## Ba2BiI [R-3m]
GGA-PBEsol results
electron effective mass m*: 0.35 m_0

## Ba2MgAlBO6 [No. 160]
LMBJ results
electron effective mass m*: 0.57 m_0

## NaAgCdSnS4 [No. 82]
HSE06 hybrid DFT results
electron effective mass m*: 0.23 m_0

## Cd3PbSe4 [No. 160]
GGA-PBEsol results
electron effective mass m*: 0.20 m_0

## Pd2SiGeS6 [No. 8]
r²SCAN+rVV10 results
electron effective mass m*: 0.51 m_0

## Ba2CdO3 [No. 164]
mBEEF results
electron effective mass m*: 0.45 m_0

## CsRbInBr5 [No. 47]
optB88-vdW results
electron effective mass m*: 0.42 m_0

## Cu2InAlTe4 [No. 121]
GGA-PBEsol results
remark: doubtful
electron effective mass m*: 0.05 m_0

## zinc titanium nitride (ZnTiN2) [No. 156]
GLLB-SC results
electron effective mass m*: 1.96 m_0

## In2Ga2AlN5 [No. 160]
GGA-PBEsol results
electron effective mass m*: 0.09 m_0

## Mg2PbO4 [Fd-3m]
HSE06 hybrid DFT results
electron effective mass m*: 0.24 m_0

## ordered GeSe0.5Te0.5 [No. 160]
HLE17 results
electron effective mass m*: 0.28 m_0

## SrCaB4C4 [No. 97]
r2SCAN meta-GGA results
electron effective mass m*: 0.79 m_0

## HgZn2S2Te [P3m1]
r2SCAN meta-GGA results
remark: doubtful: the gap is so narrow that the bands may be inverted
electron effective mass m*: 0.08 m_0

## silver metaborate (AgBO2) [No. 9]
GGA-PBEsol results
electron effective mass m*: 0.91 m_0

## ordered Mg0.2Cd0.8Te [No. 160]
DFT-LDA results
electron effective mass m*: 0.07 m_0

## Al3Tl2P3S3 [No. 6]
GGA-PBEsol results
electron effective mass m*: 0.20 m_0

## ZnMg3SeTe2S [No. 6]
GGA-PBEsol results
electron effective mass m*: 0.17 m_0

## Rb2AuBr [No. 160]
GGA-PBEsol results
electron effective mass m*: 0.38 m_0

## MgSnPSb [No. 24]
GGA-PBEsol results
electron effective mass m*: 0.07 m_0

## Mg2CdZnO4 [No. 115]
GGA-PBEsol results
electron effective mass m*: 0.24 m_0

## SrMgAsCl [No. 160]
GGA-PBEsol results
electron effective mass m*: 0.21 m_0

## InBiS2 [No. 160]
MN15-L results
remark: doubtful
electron effective mass m*: 0.40 m_0

## YAgS2 [No. 113]
GGA-PBEsol results
electron effective mass m*: 0.46 m_0